DFT results

1. ordered SrTe0.2S0.6Se0.2 (Cm): HSE06 theoretical energy gap 2.6 eV
2. Cd4Hg2SeTe5 (P3m1): r2SCANh theoretical energy gap 0.8 eV
3. NaLa2C3O9F (P-6m2): HISS theoretical energy gap 7.1 eV
4. ordered La2Se0.5S1.5Po (Cm): PBEsol theoretical energy gap 1.5 eV